{"formula": "monoclinic KV₂Br₅Cl", "sg": "#8", "xc": "PBEsol", "ΔHf [eV per atom]": -1.26}
{"formula": "monoclinic VPt₂S₃Se₃", "sg": "#8", "case": "two-dimensional (2D) nanosheet, 1 ML", "xc": "rev-vdW-DF2", "remark": "doubtful", "ionisation energy [eV]": 5.03}
{"formula": "CuAl2-type Ta2Ni", "sg": "I4/mcm", "case": "In substituting for Ni, 1 in 8", "xc": "MS0", "density of states N(E) averaged over approximately EF ± 0.4 eV [states/eV per atom]": 0.874}
{"formula": "tetragonal Mg₂CdZn₂Te₅", "sg": "#119", "xc": "HSE06", "atomic volume [Å^3/atom]": 32.1}
{"formula": "hexagonal Hf₂CSb", "sg": "#194", "xc": "PET-OMat-S (machine-learned potential)", "ΔHf [eV per atom]": -0.78}
{"formula": "tetragonal SrCa₂Ga₂", "sg": "#139", "case": "(100) slab, thickness t = 12.1 Å", "xc": "r²SCAN", "surface energy σ [J/m²]": 0.57}
{"formula": "monoclinic Mg₄ZnCdO₆", "sg": "#6", "xc": "PBEsol", "atomic volume [Å^3/atom]": 10.1}
{"formula": "monoclinic Sr₂PtCuAl₄", "sg": "#6", "xc": "BEEF-vdW", "density of states N(E) averaged over approximately EF ± 0.4 eV [states/eV per atom]": 0.439}
{"formula": "trigonal TlMnAsI₆", "sg": "#149", "case": "(11-20) slab, thickness t = 11.0 Å", "xc": "PBEsol", "net magnetization [Bohr magnetons per atom]": 0.56}
{"formula": "FeSi4As3P", "sg": "P1", "xc": "HSE06", "calculated Eg [eV]": 1.69}
{"formula": "monoclinic NaLiZnO₂", "sg": "#12", "xc": "r²SCAN", "calculated lowest direct bandgap [eV]": 2.292}
{"formula": "monoclinic Sc₄GeCBi", "sg": "#11", "case": "neutral germanium interstitial (Geᵢ), 28-atom simulation cell", "xc": "PBEsol", "density of states N(E) averaged over approximately EF ± 0.4 eV [states/eV per atom]": 0.508}
{"formula": "Zr₂PdH₂", "case": "(100) slab, film thickness ~8 Å", "xc": "PBEsol", "density of states N(E) averaged over approximately EF ± 0.2 eV [states/eV per atom]": 0.830}
{"formula": "tetragonal PdNiSn₄", "sg": "#123", "case": "(101) slab, thickness t = 3.7 Å", "xc": "PBEsol+DMFT", "maximum dynamically screened moment of a d shell in the paramagnetic state [μ_B]": 0.084, "largest instantaneous d-shell magnetic moment [μ_B]": 0.969, "mass enhancement m*/m": 1.106}
{"formula": "Sc2Hf5ZrN8", "sg": "I4/mmm", "xc": "PBEsol", "ΔHf [eV per atom]": -2.04}
{"formula": "RbLiRuF6", "sg": "P312", "case": "(11-20) surface, 5.3 Å film", "xc": "HSE06", "remark": "doubtful: the run may have ended in a false, metastable or unconverged electronic or spin state", "ionisation energy [eV]": 7.55}
{"formula": "monoclinic Y₃Al₂S₆", "sg": "#12", "xc": "HSE06", "remark": "doubtful: it includes the strain energy of another functional's geometry", "ΔHf [eV per atom]": -1.57}
{"formula": "tetragonal ordered Sr₀.₇₅Ca₀.₂₅F₂", "sg": "#139", "case": "bismuth at the calcium position (BiCa), 1 out of 4", "xc": "r²SCAN", "M_tot per cell [μ_B]": 1, "highest spin moment of any atom [μ_B]": 0.344}
{"formula": "RhBiS2", "sg": "R-3m", "xc": "r²SCAN", "lattice parameter a [angstrom]": 3.537, "c-axis lattice parameter [angstrom]": 24.15}
{"formula": "trigonal Sn₂NiF₆", "sg": "#147", "case": "two-dimensional (2D) nanosheet, 1 ML", "xc": "LDA+U", "harmonic average of the effective mass of holes over crystal directions [m_e]": 7.569, "highest spin moment of any atom [μ_B]": 1.759}
{"formula": "orthorhombic Ba₃Mg₂Cd₂Au₄", "sg": "#44", "xc": "PBEsol", "atomic volume [Å^3/atom]": 26.2}
{"formula": "rock-salt GaN", "sg": "Fm-3m", "case": "Mo substituting for Ga, 1 in 27", "xc": "r²SCAN", "lattice parameter a [angstrom]": 4.230, "mean distance between the dopant and its 6 nearest neighbours [angstrom]": 2.179, "volumetric strain based on volume per atom [%]": 0.949}
{"formula": "silicon diphosphide", "case": "germanium at the phosphorus position (GeP) (site 2 of 4) in a sheet, 1 out of 32", "xc": "HSE06", "ionisation energy [eV]": 5.92}
{"formula": "cubic tungsten mononitride", "sg": "#221", "case": "oxygen at the nitrogen position (ON), 1 out of 12", "xc": "rMS-RPBEl", "remark": "doubtful: it includes the strain energy of another functional's geometry", "ΔE_sub [eV]": -2.04}
{"formula": "orthorhombic Mg₇Pt₂Au₂", "sg": "#44", "xc": "r²SCAN", "density of states N(E) averaged over approximately EF ± 0.4 eV [states/eV per atom]": 0.305}
{"formula": "W2MoGe3Si3", "sg": "I4mm", "case": "(110) surface, 9.2 Å film", "xc": "r²SCAN", "density of states N(E) averaged over approximately EF ± 0.2 eV [states/eV per atom]": 0.482}
{"formula": "rhombohedral Pt₂NiSi₄", "sg": "#166", "case": "neutral silicon monovacancy (VSi) (9-fold site), 28 atoms per supercell, pure elements as reference", "xc": "rev-vdW-DF2", "remark": "doubtful: it includes the strain energy of another functional's geometry", "defect formation enthalpy ΔHf [eV]": 1.73}
{"formula": "trigonal Ag₅Cu", "sg": "#164", "xc": "optPBE-vdW", "density of states N(E) averaged over approximately EF ± 0.2 eV [states/eV per atom]": 0.270}
{"formula": "tetragonal ZrNbGe₂Sb₂", "sg": "#99", "case": "neutral carbon at an interstitial site (Cᵢ), 24-atom simulation cell", "xc": "r²SCAN", "density of states N(E) averaged over approximately EF ± 0.4 eV [states/eV per atom]": 0.311}
{"formula": "CrPd4", "sg": "I4/m", "case": "(110) surface, 4.3 Å film", "xc": "HISS", "remark": "not the ground state", "density of states N(E) averaged over approximately EF ± 0.2 eV [states/eV per atom]": 0.229, "spin polarization ratio near the Fermi energy [%]": 46.00, "highest spin moment of any atom [μ_B]": 3.633}
{"formula": "tetragonal magnesium aluminate", "sg": "#141", "case": "phosphorus at the aluminum position (PAl), 1 out of 8", "xc": "HSE06", "lattice parameter a [angstrom]": 5.783, "c-axis lattice parameter [angstrom]": 8.166, "mean distance between the dopant and its 6 nearest neighbours [angstrom]": 2.077, "volumetric strain based on volume per atom [%]": 3.575}
{"formula": "tetragonal Sr₂FeAlO₆", "sg": "#123", "xc": "PBEsol+DMFT", "maximum dynamically screened moment of a d shell in the paramagnetic state [μ_B]": 3.037, "largest instantaneous d-shell magnetic moment [μ_B]": 3.285}